| compound | space group | theory | result |
|---|---|---|---|
| cubic Pd1 Se1 Sn1 | P2_13 | r2SCAN | states at the Fermi level per eV per atom of its element (Pd 4d) 0.074; states at the Fermi level per eV per atom of its element (Sn 5s) 0.023; states at the Fermi level per eV per atom of its element (Sn 5p) 0.083; states at the Fermi level per eV per atom of its element (Se 4p) 0.15 |
| Sc8CoSn2 | Immm | r2SCAN | states at the Fermi level per eV per atom of its element (Sc 3d) 0.98; states at the Fermi level per eV per atom of its element (Co 3d) 0.44; states at the Fermi level per eV per atom of its element (Sn 5s) 0.009; states at the Fermi level per eV per atom of its element (Sn 5p) 0.14 |
| tetragonal Sb1 Ti1 V1 | I4/mmm | r2SCAN | states at the Fermi level per eV per atom of its element (Ti 3d) 1.04; states at the Fermi level per eV per atom of its element (V 3d) 0.66; states at the Fermi level per eV per atom of its element (Sb 5s) 0.005; states at the Fermi level per eV per atom of its element (Sb 5p) 0.065 |
| cubic C12 La21 Mn8 Si7 | Fm-3m | r2SCAN | states at the Fermi level per eV per atom of its element (La 5d) 0.48; states at the Fermi level per eV per atom of its element (La 4f) 0.060; states at the Fermi level per eV per atom of its element (Mn 3d) 0.74; states at the Fermi level per eV per atom of its element (Si 3p) 0.13; states at the Fermi level per eV per atom of its element (C 2p) 0.13 |